Computed values

Within r²SCAN+rVV10, Al$_{2}$Fe$_{3}$Ag$_{5}$S$_{10}$ [Pm] is found to have a net magnetization of 0.00 μB/atom.

Ba2PbSbO6 [R-3] was studied in r2SCAN, where its net magnetization equals 0.00 μB/atom.

Within r2SCAN, BeHF [I$\bar{4}$m2] is found to have a net magnetization of 0.00 μB/atom.

MnHg$_{3}$Te$_{4}$ [P$\bar{4}$3m] was studied in r2SCAN, where its net magnetization equals 0.00 μB/atom.

Within r2SCAN, KFeMo2O8 [P-3m1] is found to have a net magnetization of 0.00 μB/atom.

Within r²SCAN+U, ZrMn$_{3}$F$_{6}$ [R$\bar{3}$m] is found to have a net magnetization of 0.00 μB/atom.

cubic potassium germanium fluoride was studied in HSE06, where its net magnetization equals 0.00 μB/atom.

CrSnF6 [I4/mmm] was studied in r²SCAN+U, where its net magnetization equals 0.50 μB/atom.

HgNaO [P4/nmm] was studied in HSE06, where its net magnetization equals 0.00 μB/atom.

Within r2SCAN, diiridium trisulfide [Pbcn] is found to have a net magnetization of 0.00 μB/atom.

potassium trichloride [Pccm] was studied in r2SCAN, where its net magnetization equals 0.00 μB/atom.

SrRuGeF [P4/nmm] was studied in r2SCAN, where its net magnetization equals 0.00 μB/atom.

Within r2SCAN, Hg$_{2}$Cu$_{2}$Ba$_{4}$O$_{9}$ [Pmmm] is found to have a net magnetization of 0.00 μB/atom.

Within r²SCAN+rVV10, FeGd$_{2}$I$_{2}$ [P$\bar{3}$m1] (remark: the magnetic order is undecided) is found to have a net magnetization of 0.00 μB/atom.

α-zinc metaphosphate was studied in r²SCAN+rVV10, where its net magnetization equals 0.00 μB/atom.

Within PBE, Mn$_{3}$CrB$_{4}$ [Pm] is found to have a net magnetization of 0.74 μB/atom.

AlAgSiS$_{4}$ [Pc] was studied in r2SCAN, where its net magnetization equals 0.00 μB/atom.

Cu$_{2}$LuGdGe$_{2}$ [Pmn2$_{1}$] was studied in r2SCAN, where its net magnetization equals 1.18 μB/atom.

ordered Mg$_{0.75}$Zn$_{0.25}$S [P$\bar{4}$3m] was studied in r²SCANh, where its net magnetization equals 0.00 μB/atom.

AgCl [Pm-3m] was studied in r2SCAN, where its net magnetization equals 0.00 μB/atom.

Within r2SCAN, ScSbO4 [I-4m2] is found to have a net magnetization of 0.00 μB/atom.

Mn$_{2}$NaSbPo [I4$_{1}$md] was studied in r2SCAN, where its net magnetization equals 0.00 μB/atom.

TcNa$_{3}$K$_{3}$As$_{3}$O [P6$_{3}$mc] was studied in r2SCAN, where its net magnetization equals 0.18 μB/atom.

dipotassium ferrate [Pnma] was studied in r²SCAN+U, where its net magnetization equals 0.00 μB/atom.